First-principles data

| Formula | Space group | System | Theory | Result |
|---|---|---|---|---|
| CaCdO2 (calcium cadmium oxide) | P3121, no. 152 | - | r2SCAN | lowest optical phonon frequency at Γ (imaginary shown as negative) 41.99 cm⁻¹; average ε∞ 3.963; direction-averaged n(0) 1.991; ne − no 0.003 |
| LiNbO3-type ZnTiO3 | R3c | -1.6% uniaxial strain along [1-100] | r2SCAN | lowest optical phonon frequency at Γ (imaginary shown as negative) 128.8 cm⁻¹; average ε∞ 5.508; direction-averaged n(0) 2.347 |